Simulation summary

Within TASK on r2SCAN geometries, W_Mg-doped MgZnO2 (Pmc2_1, 3.12% of Mg sites, 6.6×10^20 cm^-3) (ordered alloy, neutral dopant supercell, cell not relaxed after doping (undoped r2SCAN lattice), m site, no spin-orbit) (remark: not checked against measurements; another form is close in energy, and other methods may prefer it) is found to have an average energy of the spin-minority W d-derived level within the conduction band, referenced to the valence-band maximum of 5.75 eV, an E − EV at the bottom of the minority-spin W d conduction-band level of 5.11 eV, a minority-spin W d CB-resonance top, E − E_VBM of 6.25 eV, a filling fraction of the minority-spin W d level resonant with the conduction band of 0.0 % and a share on W of the minority-spin W d level in the conduction band of 63 %.